DFT results

low-density non-crystalline InGaZnO4 (mass density 4.75 g/cm³), In atom (bonded to 4 O at 2.06 to 2.12 Å), pristine, quenched model 8 by r²SCAN with semicore states (remark: such values missed their lab check, which had only other elements; a learned potential made the glass) -> C_Q(¹¹⁵In) -218 MHz
single gas-phase pair of neutral He and In atoms, zero of energy at infinitely separated atoms, lowest electronic state obtained by scalar-relativistic MP2 (remark: not checked against measurements) -> interatomic potential at 2.2 Å 0.358 eV, interatomic potential at 2.4 Å 0.183 eV, interatomic potential at 2.6 Å 0.088 eV, interatomic potential at 2.8 Å 0.038 eV
SiH3Cl adsorbed on Ru(0001), with a full layer of H in fcc hollows, coverage 0.99 per nm², intact by vdW-DF2 (remark: not checked against measurements) -> adsorption energy (negative if bound) -0.27 eV
β-Si3N4 in P63/m, B on Si's site next to P on Si's site, charge -1, spin 1/2, about C1 symmetry, nucleus: Si with 4 N at 1.72 to 1.74 Å, 3.15 Å from the atom with the most spin by DD-PBE0 on HSE06 geometries (remark: this charge is never the stable one) -> ∫(ρ↑ − ρ↓) dV over the atom's Voronoi cell 0.027 electrons
Br-adsorbed Si(100) (θ = 10.2 Br/nm², clean starting surface: p(2×2), buckled dimers), reaction HBr(g) → Br(surface) + 1/2 H2(g), A = 1.18 nm² per surface cell by RPBE//r²SCAN+rVV10 (remark: r2SCAN+rVV10 missed its lab check on metals; a rebuilt layer, which a real surface needn't reach) -> integral reaction energy at this coverage, averaged from zero coverage -0.88 eV
the Σ11 (113)[1-10] symmetric tilt grain boundary in fcc Ir by PBEsol (remark: not checked against measurements) -> ideal work of separation 6.02 J m-2
a-SiO2 with Si-CH3 species at an areal density of 4.1 nm⁻², etch step (*O)3Si(CH3) + HF(g) + NH3(g) → (*O)2SiF(CH3) + *OH + NH3(g) (HF breaking the Si-O back bond, with NH3 as the proton's relay), reaction site: Si, initial bonds to O: 1.61, 1.64 and 1.66 Å, to C: 1.84 Å, bond broken: 1.66 Å, cell area: 1.45 nm² by HSE06-D3(BJ)//r²SCAN+rVV10 (remark: not checked against measurements; may include the release of crowding strain; one patch of a glass that a learned potential made; one site of one small amorphous model) -> energy of the separated products relative to the separated reactants -1.56 eV, ΔE_rxn from isolated reactants to adsorbed products (before desorption) -2.33 eV
gas-phase reaction YCl3(NMe3) → YCl3 + NMe3 by a collision-limit estimate on r²SCAN-D4//PBE0-D3(BJ) (remark: not checked against measurements) -> upper bound on log10(k∞/s⁻¹) at 200 °C 0.5, upper bound on log10(k∞/s⁻¹) at 300 °C 3.6, upper bound on log10(k∞/s⁻¹) at 400 °C 5.8
CO2 adsorbed on fluorinated monoclinic HfO2(001), with 7.6 bridging F per nm², coverage 0.95 per nm², intact by r²SCAN+rVV10 (remark: one of several forms of this termination; the surface is metastable, as it has a lower form) -> energy cost of deforming the surface to its adsorbed geometry 0.10 eV, adsorbate distortion energy 0.02 eV, adsorbate-surface interaction energy relative to the deformed fragments -0.73 eV, nonlocal dispersion component of E_ads -0.18 eV, change in zero-point energy upon adsorption 0.03 eV, maximum harmonic frequency of the adsorbate 2420 cm-1
the gas-phase ion-pair formation e⁻ + Mo(NtBu)2(OH) → Mo(NtBu)2⁺ + OH⁻ + e⁻ by PBE0-D3(BJ)//ωB97X-D3(BJ) (remark: not checked against measurements) -> thermochemical onset at 0 K 9.28 eV
polar o-phase (Pca21) Hf0.5Zr0.5O2 (100) film with 6 layers of metal ions and vacuum on both sides, polar c axis, alternating Hf/Zr planes, 1 × (O → NH) per 26 Å² surface cell on each side by r²SCAN+rVV10 (remark: not checked against measurements) -> mean bond distance from O to its 4 nearest-neighbor cations at the surface the polarization points away from 2.21 Å, mean QTAIM charge of O coordinated by 4 cations at the negative-polarization surface -1.35 e
clean (111) surface of copper, F atom (bonded to I, and to Cu of the surface; F-I 2.13 Å, F-surface Cu 2.12 Å; one of 2 alike) of intact adsorbed IF5, surface coverage 1.14 nm⁻² by r²SCAN+rVV10 (remark: partly dissociated, with a bond stretched by over 18%) -> height above the topmost non-hydrogen atom of the adsorbate-free surface 2.1 Å
gaseous Nb(NMe2)4, name: tetrakis(dimethylamido)niobium by ωB97M-V without VV10//ωB97X-D3(BJ) -> permanent dipole moment 0.00 D
rutile TiO2, (101) film strained 25% of the way to the lattice of MoO2, space group P1 by PBEsol (remark: not checked against measurements; its symmetry isn't settled) -> energy of the strained cell relative to the stress-free cell 6.0 meV per formula unit, average in-plane stress (tensile positive) 3.0 GPa, in-plane strain ε_a imposed through the basal lattice constant (tensile > 0) 1.37 %, in-plane strain ε_∥ applied via c (> 0 for tension) -1.41 %
the gas-phase dissociation GaMe(iBu) → GaMe + iBu by r²SCAN-D4//ωB97X-D3(BJ) (remark: not checked against measurements) -> bond dissociation energy at 0 K 1.29 eV
the reaction NH3* → NH2* + H* on Mo(110) precovered with 10.7 O per nm², 1.12 nm² cell by optB88-vdW//rev-vdW-DF2 (remark: the same calculation in rev-vdW-DF2 missed its lab check on clean surfaces' barriers; the layer rearranges into a lower form than its reference; the layer has a lower arrangement that the search missed; the barrier may be too high, as the path starts above the reactants' lowest state) -> reverse barrier height, E_b,rev, from products at infinite separation on the surface 1.49 eV